Simulation summary

crystal  symmetry  system  method  lowest Γ-point phonon frequency excluding acoustic modes (imaginary reported as negative) [1/cm]
CaSnMoO₆  P312  -  SevenNet-0 (machine-learned potential)  63.44
SnCdSSe  R3m  on the lattice of SnGeSSe  PET-OMAD-S (machine-learned potential)  74.88